Calculated properties

According to r2SCAN on r2SCAN+rVV10 geometries, an F atom (in C4F5; bonded to C; F-C 1.30 Å) of reacted hexafluorobutadiene (split into F (on Ir) and C4F5 (on Ir and O)) on Ir(111) with one fcc-bound O atom per four top-layer Ir atoms (2×2 periodicity) (at a coverage of 0.98/nm²) (remark: other products may be lower) has a Bader charge of F (ground state) of -0.62 e, a Bader charge of F (with the core hole, counting its charge) of 0.05 e and an adsorbate's gain of Bader electrons with the core hole (which overstates the charge transfer) of 0.78. At the r2SCAN on r2SCAN+rVV10 geometries level, an F atom (in C2F3O2; bonded to C; one of 3 alike) of reacted CF3COOH (split into C2F3O2 (on Hf) and H (on O)) on amorphous HfO2 with 6.7 OH groups/nm² (at a coverage of 0.84/nm²) (remark: one small patch, and a learned potential made the glass; other products may be lower) shows a Bader charge of F (ground state) of -0.66 e, a Bader charge of F (with the core hole, counting its charge) of 0.08 e and an adsorbate's gain of Bader electrons with the core hole (which overstates the charge transfer) of 0.09. At the r2SCAN on r2SCAN+rVV10 geometries level, an F atom (bonded to C; one of 3 alike) of intact adsorbed CF3COOH on pristine p(2×2)-reconstructed Si(100) with buckled dimers (at a coverage of 0.85/nm²) (remark: at best metastable, as a reacted form is lower) shows a Bader charge of F (ground state) of -0.67 e, a Bader charge of F (with the core hole, counting its charge) of 0.07 e, an adsorbate's gain of Bader electrons with the core hole (which overstates the charge transfer) of 0.18 and a range of the initial-state F 1s shifts over the like atoms (highest less lowest) of 0.08 eV. At the r2SCAN on r2SCAN+rVV10 geometries level, an F atom (bonded to Si of the surface; one of 3 alike) of reacted ClF3 (split into Cl (on Si) and 3 × F (on Si)) on clean CoSi2(111) surface with Si–Co–Si trilayer termination (at a coverage of 0.91/nm²) (remark: other products may be lower) shows a Bader charge of F (ground state) of -0.85 e, a Bader charge of F (with the core hole, counting its charge) of -0.07 e and an adsorbate's gain of Bader electrons with the core hole (which overstates the charge transfer) of 0.28. At the r2SCAN on r2SCAN+rVV10 geometries level, an F atom (in a molecule with no bond to the surface; bonded to C; one of 6 alike) of intact adsorbed hexafluoroacetylacetone (enol) on hydroxylated α-Al2O3 (0001) facet with bridge-bonded OH at a surface concentration of 15.3/nm² (at a coverage of 0.73/nm²) (remark: at best metastable, as a reacted form is lower) shows a Bader charge of F (ground state) of -0.65 e and a range of the initial-state F 1s shifts over the like atoms (highest less lowest) of 0.30 eV. At the r2SCAN on r2SCAN+rVV10 geometries level, an F atom (in CHF2; bonded to C; one of 2 alike) of reacted CF2 (turned into CHF2 (with H from the slab, on C)) on silylated SiO2 (α-cristobalite, (101) face) with 2.4 –OSi(CH₃)₃ and 2.4 residual OH per nm² (at a coverage of 0.61/nm²) (remark: one of several forms of this termination; other products may be lower) shows a Bader charge of F (ground state) of -0.68 e, a Bader charge of F (with the core hole, counting its charge) of 0.06 e, an adsorbate's gain of Bader electrons with the core hole (which overstates the charge transfer) of 0.33 and a range of the initial-state F 1s shifts over the like atoms (highest less lowest) of 0.19 eV. According to r2SCAN on r2SCAN+rVV10 geometries, an F atom (bonded to B, and to Mo of the surface; one of 3 alike) of intact adsorbed BF3 on clean Mo(110) surface (at a coverage of 0.89/nm²) has a Bader charge of F (ground state) of -0.85 e, a Bader charge of F (with the core hole, counting its charge) of -0.09 e, an adsorbate's gain of Bader electrons with the core hole (which overstates the charge transfer) of 0.50 and a range of the initial-state F 1s shifts over the like atoms (highest less lowest) of 0.22 eV. According to r2SCAN on r2SCAN+rVV10 geometries, a surface F atom (bonded to 2 Ga; 0.2 Å below the surface's top heavy atom; one of 4 alike) of fluorinated β-Ga2O3(010), with 2.9 terminal F and 8.7 bridging F per nm² (remark: the surface is metastable, as it has a lower form) has a Bader charge of F (ground state) of -0.72 e and a Bader charge of F (with the core hole, counting its charge) of 0.00 e. At the r2SCAN on r2SCAN+rVV10 geometries level, an F atom (no bond to the surface; accepting 4 H bonds from N) of reacted XeF2 (split into Xe (with no bond to the surface), F (with no bond to the surface) and F (on Si)) on β-Si3N4(0001) slab terminated by 6.0 NH2 and 6.0 NH per square nanometer of surface (at a coverage of 0.67/nm²) (remark: other products may be lower) shows a Bader charge of F (ground state) of -0.84 e, a Bader charge of F (with the core hole, counting its charge) of -0.03 e and an adsorbate's gain of Bader electrons with the core hole (which overstates the charge transfer) of 0.18. According to r2SCAN on r2SCAN+rVV10 geometries, an F atom (in F5Mo; bonded to Mo) of the adsorbed product of the step MoF6 → MoF5* + F* on clean Rh(111) surface (at a coverage of 1.01/nm²) (remark: the product may have lower forms) has a Bader charge of F (ground state) of -0.55 e, a Bader charge of F (with the core hole, counting its charge) of 0.03 e and an adsorbate's gain of Bader electrons with the core hole (which overstates the charge transfer) of 0.82. According to r2SCAN on r2SCAN+rVV10 geometries, an F atom (bonded to Ti of the surface; one of 2 alike) of reacted F2 (split into 2 × F (on Ti)) on pristine (001) facet of C54-type TiSi2 (at a coverage of 0.64/nm²) (remark: the thin slab distorts; the surface is metastable, as it has a lower form; other products may be lower) has a Bader charge of F (ground state) of -0.68 e, a Bader charge of F (with the core hole, counting its charge) of -0.01 e and an adsorbate's gain of Bader electrons with the core hole (which overstates the charge transfer) of 0.34. At the r2SCAN on r2SCAN+rVV10 geometries level, an F atom (in F3S; bonded to S; one of 3 alike) of reacted SF6 (split into F3S (on Ru) and 3 × F (on Ru)) on bare Ru(0001) (coverage 0.99 per nm²) (remark: other products may be lower) shows a Bader charge of F (ground state) of -0.67 e, a Bader charge of F (with the core hole, counting its charge) of 0.01 e and an adsorbate's gain of Bader electrons with the core hole (which overstates the charge transfer) of 0.79.